Si: silicon with 1 As and 2 Ga added, and 1 Si removed, structure cc8bd9 / PBEsol / energy relative to the initial configuration 0.02 eV